Compound & Case & Functional & Remark & Result \\
\hline
reduced-density amorphous InGaZnO4 (ρ = 5.53 g cm⁻³) & In atom (neighbours O at 2.11, 2.12, 2.13 and 2.26 Å; nearest metal In at 3.05 Å; 2.15 Å from the defect) with the most spin in its sphere at an O vacancy (charge +1; the missing O was bonded to 2 In and 1 Ga; nearest metals In at 1.9 Å, In at 2.2 Å, Ga at 2.9 Å, Ga at 3.2 Å and Zn at 3.2 Å) & LAK on r²SCAN geometries & not checked against measurements; a learned potential made the glass; the isotropic part lacks core polarization; this form is never the stable one in HSE06 & isotropic ¹¹⁵In hyperfine coupling 2474 MHz; principal ¹¹⁵In hyperfine value (smallest in size) 2401 MHz; principal ¹¹⁵In hyperfine value (middle in size) 2405 MHz; principal ¹¹⁵In hyperfine value (largest in size) 2615 MHz \\
(101)-oriented α-cristobalite SiO2 with a single-silanol surface concentration of 4.9 × 10¹⁴ cm⁻² & B atom (in C6H19BHfN3O2; bonded to 2 O, and to O of the surface) of the adsorbed product of the step B-O-H* + Hf(NMe2)4 → B-O-Hf(NMe2)3* + HNMe2 (earlier: BCl3 binds at O-H and loses Cl as HCl, then H2O replaces the grafted group's Cl with OH, releasing HCl (twice)), adsorbed at an areal density of 0.61/nm² & r²SCAN on r²SCAN+rVV10 geometries & the product may have lower forms; less sure, as electrons probably drifted into a level that the hole pulls down & Bader charge of B (with the core hole, counting its charge) 2.10 e; adsorbate's gain of Bader electrons with the core hole (which overstates the charge transfer) 0.43 \\